Calculations on the metathesis reaction BBr3 + AlH(CH3)2 → BHBr2 + Al(CH3)2Br in the gas phase with CCSD(T)//ωB97X-D3(BJ) (remark: not checked against measurements) yield a ΔH_r(T = 298 K) of -109.9 kJ/mol.

Calculations on the gas-phase reaction C6H5NH2 + cyclo[OSiH2OSiH2OSiH2OSiH2] → C6H5NHSiH2OSiH2OSiH2OSiH2OH (second reactant: a molecular model of a siloxane ring of four Si; surface modeled: silica) with ωB97M-V//ωB97X-D3(BJ) (remark: not checked against measurements) yield a ΔH_r(T = 298 K) of 18.8 kJ/mol, a reaction free energy ΔG at 100 °C and 1 bar of 83.6 kJ/mol, a reaction free energy ΔG at 200 °C and 1 bar of 101.7 kJ/mol, a reaction free energy ΔG at 300 °C and 1 bar of 119.7 kJ/mol and a reaction free energy ΔG at 400 °C and 1 bar of 137.5 kJ/mol.

Calculations on the gas-phase reaction Ni(CH2CHCH2)2 → Ni(CH2CHCH2) + CH2CHCH2 with optB88-vdW//PBE0-D3(BJ) (remark: not checked against measurements) yield a ΔH_r(T = 298 K) of 346.8 kJ/mol.

Calculations on the gas-phase reaction BiH2(OEt) → BiH + EtOH with r2SCAN-D4//PBE0-D3(BJ) (remark: not checked against measurements; spin-orbit coupling is treated only roughly) yield a 298 K reaction enthalpy of 7.0 kJ/mol.

Calculations on the metathesis reaction TaF5 + SiH2I2 → TaF4I + SiH2FI in the gas phase with PW6B95-D3(BJ)//ωB97X-D3(BJ) (remark: not checked against measurements) yield a ΔH_r(T = 298 K) of -8.2 kJ/mol.

With r2SCAN+rVV10//PBE0-D3(BJ), we obtain for the gas-phase reaction Al(acac)Cl2 → Al(CH3)Cl2 + CH3C(O)CHCO (acac: acetylacetonate) (remark: not checked against measurements) a ΔH_r(T = 298 K) of 368.0 kJ/mol.

With ωB97M-V//ωB97X-D3(BJ), we obtain for the gas-phase protolysis Rh(CH2CHCH2)3 + N2H4 → Rh(CH2CHCH2)2(NH2NH) + CH3CHCH2 (remark: this method missed its lab check on transition metals' reaction enthalpies) a ΔH_r(T = 298 K) of 22.5 kJ/mol, a reaction free energy ΔG at 100 °C and 1 bar of 17.3 kJ/mol, a reaction free energy ΔG at 200 °C and 1 bar of 15.9 kJ/mol, a reaction free energy ΔG at 300 °C and 1 bar of 14.5 kJ/mol and a reaction free energy ΔG at 400 °C and 1 bar of 13.0 kJ/mol.

With ωB97M-V//ωB97X-D3(BJ), we obtain for the gas-phase ligand exchange Ru(C2H5)Cp(CO)2 + Al(CH3)3 → Ru(CH3)Cp(CO)2 + Al(C2H5)(CH3)2 (remark: not checked against measurements) a ΔH_r(T = 298 K) of 13.1 kJ/mol, a reaction free energy ΔG at 100 °C and 1 bar of 9.0 kJ/mol, a reaction free energy ΔG at 200 °C and 1 bar of 7.7 kJ/mol, a reaction free energy ΔG at 300 °C and 1 bar of 6.5 kJ/mol and a reaction free energy ΔG at 400 °C and 1 bar of 5.2 kJ/mol.

Calculations on the gas-phase abstraction WF6 + SiCl3 → WF5 + SiCl3F with CCSD(T)//ωB97X-D3(BJ) (remark: the same calculation in ωB97M-V missed its lab check on transition metals' reaction enthalpies; strong spin-orbit coupling is left out) yield a ΔH_r(T = 298 K) of -152.0 kJ/mol.

Calculations on the gas-phase silylation Al(CH3)2Cl + SiH4 → Al(SiH3)(CH3)Cl + CH4 with PBE0-D3(BJ)//ωB97X-D3(BJ) (remark: not checked against measurements) yield a ΔH_r(T = 298 K) of -8.8 kJ/mol.

Calculations on the gas-phase reaction Co(Me-amd)2 → Co(CH3NC(CH3)N)(Me-amd) + CH3 (Me-amd: N,N'-dimethylacetamidinate) with PBE0-D3(BJ) (remark: not checked against measurements; a ground state's spin is unsure) yield a ΔH_r(T = 298 K) of 317.2 kJ/mol and a Δ_rS(298 K, 1 bar) of 145 J/(mol K).

Calculations on the gas-phase reaction HfCl4 + Si(OH)(OSiH3)3 → Hf(OH)Cl3 + SiCl(OSiH3)3 (second reactant: a molecular model of a lone silanol; surface modeled: silica) with PBE0-D3(BJ)//ωB97X-D3(BJ) (remark: not checked against measurements) yield a ΔH_r(T = 298 K) of 24.0 kJ/mol.

Calculations on the oxidative addition Ru(CO)4(g) + NH3(g) → RuH(NH2)(CO)4(g) with r2SCAN-D4//ωB97X-D3(BJ) (remark: the same calculation in ωB97M-V missed its lab check on transition metals' reaction enthalpies) yield a ΔH_r(T = 298 K) of -13.0 kJ/mol.

Calculations on the gas-phase reaction Ge(OEt)4 → Ge(OH)(OEt)3 + C2H4 with r2SCAN-D4//PBE0-D3(BJ) (remark: not checked against measurements) yield a 298 K reaction enthalpy of 62.8 kJ/mol.

With ωB97M-V//ωB97X-D3(BJ), we obtain for the gas-phase silylation SiH(CH3)3 + Si2H6 → CH3Si(CH3)2SiH3 + SiH4 (remark: not checked against measurements) a ΔH_r(T = 298 K) of 2.9 kJ/mol, a reaction free energy ΔG at 100 °C and 1 bar of 6.5 kJ/mol, a reaction free energy ΔG at 200 °C and 1 bar of 7.8 kJ/mol, a reaction free energy ΔG at 300 °C and 1 bar of 9.2 kJ/mol and a reaction free energy ΔG at 400 °C and 1 bar of 10.6 kJ/mol.

Calculations on the gas-phase reaction Sb(OiPr)3 → SbH(OiPr)2 + Me2CO with PBE0-D3(BJ) (remark: not checked against measurements) yield a 298 K reaction enthalpy of 106.8 kJ/mol and an entropy change of the reaction at 298 K and 1 bar of 190 J/(mol K).